Q: What does DFT (r2SCAN) give for tetragonal InLuO8V2 (I-4m2) (remark: doubtful: the cell and its end members may not have kept one structure)?
A: The LuVO4–InVO4 mixing energy (I41/amd endmembers as reference) is 6.383 meV/atom.